DFT results

r2SCAN+rVV10 gives Ca2PdIn in No. 160 a plasma frequency of 3.54 eV, a rms Fermi velocity of 4.14 ×10⁵ m/s, a resistivity times mean free path of 18.5 ×10⁻¹⁶ Ω m², a lowest plasma frequency of 1.95 eV, a highest plasma frequency of 4.10 eV and a resistivity times mean free path along best axis of 14.7 ×10⁻¹⁶ Ω m².

r2SCAN predicts that Co3NiP4 in No. 6 has a states at the Fermi level of 0.47 per eV per atom.

r2SCAN+U predicts that cobaltomenite (CoSeO3·2H2O) has a nearest neighbours (H–O) of 0.97 Å, a nearest neighbours (Se–O) of 1.70 Å and a nearest neighbours (Co–O) of 2.04 Å.

r2SCAN predicts that Sc3InAl in No. 63 has a resistivity times mean free path along worst axis of 26.2 ×10⁻¹⁶ Ω m² and a spin polarisation of current of -14 %.

r2SCAN+U predicts that CaYMn2O6 in No. 26 has a field gradient Vzz (Mn) of -0.39 ×10²¹ V/m², a field gradient's asymmetry (Mn) of 0.33, a quadrupole coupling size (Mn) of 3.10 MHz and a highest NQR line (Mn) of 0.911 MHz.

r2SCAN+rVV10 gives C10H18O3 in No. 2 an electron density of states mass of 6.2 m_e, an effective density of conduction states at 300 K of 3.9e+20 per cm³, a distance to the next conduction band of 0.21 eV, a hole mass of 24 m_e, a hole density of states mass of 14 m_e and an effective density of valence states at 300 K of 1.4e+21 per cm³.

r2SCAN gives wolframite-type GaTaO4 in P2/c a mean electron mass of 1.00 m_e.

r2SCAN+rVV10 predicts that HgIrCl6 in No. 5 has a nearest neighbours (Ir–Cl) of 2.31 Å and a nearest neighbours (Hg–Cl) of 2.65 Å.

r2SCAN predicts that V5Ru2Ir in No. 139 has a site moments (Ru) of -0.20 μB and a site moments (Ir) of -0.08 μB.

r2SCAN+rVV10 predicts that C7H7ClCuN in No. 14 has a mean Bader charge (N) of -1.33 e, a mean Bader charge (H) of 0.08 e, a mean Bader charge (Cu) of 0.76 e, a mean Bader charge (C) of 0.10 e and a mean Bader charge (Cl) of -0.67 e.

r2SCAN gives ScMo6S8 in No. 148 a nearest neighbours (Mo–S) of 2.42 Å and a nearest neighbours (Sc–S) of 2.53 Å.

r2SCAN gives Hf2MnIr in No. 225 a permittivity at 633 nm (ε1) of 11 and a permittivity at 633 nm (ε2) of 21.

r2SCAN+U gives scheelite-type YCrO4 an electron mass (in the ab plane) of 1.7 m_e and an electron mass (along c) of 6.7 m_e.

r2SCAN gives Ru5Al4Ge in No. 123 an interband ε2 (0.5 eV) of 18, an interband ε2 (0.75 eV) of 5.5, an interband ε2 (1 eV) of 2.8, an interband ε2 (1.25 eV) of 1.9, an interband ε2 (1.5 eV) of 1.4 and an interband ε2 (2 eV) of 3.7.

r2SCAN predicts that Ba5Ga6H2 in No. 165 has a hole mass (in the ab plane) of 0.63 m_e and a hole mass (along c) of 0.93 m_e.

r2SCAN gives TiSb2 in No. 62 a unscreened plasma energy of free electrons of 1.81 eV, a least unscreened plasma energy over polarisations of 1.42 eV, a lowest plasmon of 17.00 eV, a sunlight absorbed by an opaque piece of 43 %, a daylight through a 10 nm film of 13 % and a width of hyperbolic range of 0.00 eV.